Computed values

LiMgSi3As5 (Pna21, #33); r2SCAN meta-GGA; magnetic moment: 0.0 μB/atom
Rb2Ba2Mg7Ga4F24 (Fd-3m); r2SCAN meta-GGA; density ρ: 4.22 g/cm3; ΔE vs. competing phases: 112 meV per atom; cohesive energy (E_coh): 4.61 eV atom⁻¹
InPS4 (I-4); DFT-LDA; magnetic moment: 0.0 μB/atom
Ta3WNi4B4 (Pm, #6); r2SCAN, with independent particles; Im(ñ) of the film at 193 nm: 2.17; film RI at 193 nm: 2.11; thickness for OD 3 at 193 nm: 48 nm
Ba6Hf5TiO18 (C2/m); r2SCAN meta-GGA; high-frequency dielectric constant: 4.56; wavenumber of the softest optical phonon: 85 1/cm; highest phonon frequency at Γ with the non-analytical term correction: 803 1/cm
RbKGa2O4 (Pbca, #61); HSE06 hybrid DFT; calculated band gap Eg: 4.9 eV
PaTe5 (Cmcm); r2SCAN+rVV10; formation energy: -0.5 eV atom⁻¹
LaRh2B2 (Fddd, #70); r2SCAN meta-GGA; shear modulus G: 50 GPa; Young's modulus of elasticity: 137 GPa
BaSr3In5Ga3Ge15 (R3), (21-31) surface; r2SCAN meta-GGA (remark: perhaps lowered by a distortion); surface formation energy: 0.7 J/m2
CaZn3O4 (Pmn21, #31); r2SCAN meta-GGA; bulk modulus: 127 GPa
TiNbO4 (I41md, #109), gap: HSE06, wavelength: 589, thickness: 500; r2SCAN+U with independent particles and HSE06's gap; linear absorption coefficient at a wavelength of 589 nm: 3.01 per μm; maximum theoretical power conversion efficiency (PCE) of a solar absorber layer 500 nm thick: 23.2 %; electronic contribution to the relative permittivity at the independent-particle level: 6.05
LiGdTi2O6 (Cmc21, #36); HSE06, on the structure from r2SCAN; high-frequency dielectric constant: 4.73